First-principles data

crystal & system & theory & remark & ⟨d⟩ of the stretching bonds [Å] \\
\hline
otherwise H-terminated Si(001)-2×1 & band of the symmetric Si-H stretch of SiH3 bonded to Ge (mixed with the antisymmetric Si-H stretch of SiH3 bonded to Si; 2 modes per cell) at the reacting site after the step Si2H6(g) → SiH3* + SiH3* (at neighbouring atoms of two dimers in one row (bare Si and bare Ge)), computational cell 2.4 nm² in area & rev-vdW-DF2 & the product may have lower forms & 1.496 \\